| crystal | symmetry | functional | result |
|---|---|---|---|
| C3H2O4 | P41212 | r²SCAN+rVV10 | volume 11 Å³ per atom |
| Zr3Rh2AuAl3 | P-62m | r²SCAN | states at the Fermi level 0.23 per eV per atom |
| BaMg3Pt | Pm-3m | r²SCAN | calculated band gap 0.0 eV |
| C6H6N4O2 | P-1 | r²SCAN+rVV10 | calculated band gap 2.7 eV |
| Zr6In5Al | Immm | r²SCAN | permittivity at 633 nm (ε1) 2.6; permittivity at 633 nm (ε2) 17 |
| ScPd5Te | P4/mmm | r²SCAN | mean Bader charge (Sc) 1.68 e; mean Bader charge (Pd) -0.38 e; mean Bader charge (Te) 0.21 e |
| HfNb2B6 | P6/mmm | r²SCAN | reflectance (450 nm) 42 %; reflectance (550 nm) 58 %; reflectance (633 nm) 67 %; reflectance (650 nm) 68 % |
| Y2Pt4CuAl3 | P-4m2 | r²SCAN | electrons per atom (filled shells, Al 3p) 2.3; band centre from the Fermi level (filled shells, Al 3p) -3.63 eV |
| Sc3Ni8Pd | R3m | r²SCAN | magnetisation 0.13 T; spin polarisation at Fermi level -46 % |
| VRu3 | P63/mmc | r²SCAN | electrons per atom (filled shells, V 3d) 3.8; band centre from the Fermi level (filled shells, V 3d) -2.02 eV; electrons per atom (filled shells, Ru 4d) 7.2; band centre from the Fermi level (filled shells, Ru 4d) -2.93 eV |
| NaCaCl3 | R-3 | r²SCAN+rVV10 | formation energy -2.5 eV per atom |
| MnFeAl | I4mm | r²SCAN | volume 13 Å³ per atom |
| Cs3Fe2Cl9 | P63/mmc | r²SCAN+U+rVV10 | mean Bader basin volume (Cs) 35.6 Å³; mean Bader basin volume (Fe) 9.2 Å³; mean Bader basin volume (Cl) 30.0 Å³ |
| BiCrSe2 | R-3m | r²SCAN+rVV10 | mean interband ε2 from 800 to 2500 nm 4.9 |
| RaGa2As2O7 | R32 | r²SCAN shifted to the HSE06 gap | onset of direct absorption at 1 per μm 5.61 eV; calculated onset above band gap 0.13 eV; onset of direct absorption at 10 per μm 5.61 eV; direct absorption at 589 nm 0.00 per μm; efficiency of an ideal solar cell 0.5 μm thick by direct absorption 0.0 % |
| GaAl2VO6 | R3 | r²SCAN+U | calculated band gap 1.7 eV |
| Zr2TiAgO | P4/mmm | r²SCAN | plasma frequency 3.26 eV; rms Fermi velocity 3.34 ×10⁵ m/s; resistivity times mean free path 16.6 ×10⁻¹⁶ Ω m²; lowest plasma frequency 2.52 eV; highest plasma frequency 3.57 eV; resistivity times mean free path along best axis 14.5 ×10⁻¹⁶ Ω m² |
| Sc3RuPt2Ga3 | P-62m | r²SCAN | states at the Fermi level 0.54 per eV per atom |
| K3LaTe2O9 | P63/mmc | r²SCAN | nearest neighbours (Te–O) 1.87 Å; nearest neighbours (La–O) 2.37 Å; nearest neighbours (K–O) 2.87 Å |
| YBi2ScO6 | R3 | r²SCAN | electron mass (in the ab plane) 0.83 m_e; electron mass (along c) 0.67 m_e |
| Ca2Au5Zn5 | Pmmm | r²SCAN | resistivity times mean free path along worst axis 15.0 ×10⁻¹⁶ Ω m² |
| LaPdPtZn2 | Imm2 | r²SCAN | mean Bader basin volume (La) 21.2 Å³; mean Bader basin volume (Pd) 20.6 Å³; mean Bader basin volume (Pt) 23.5 Å³; mean Bader basin volume (Zn) 15.4 Å³ |
| Ti2V2W3 | R-3m | r²SCAN | colour CIELAB (L*) 77; colour CIELAB (a*) 2; colour CIELAB (b*) 2; colour CIELAB (C*) 3 |
| C8H7ClO3 | P21 | r²SCAN+rVV10 | electron mass (along b) 11 m_e; electron mass (at 3° from a) 30 m_e |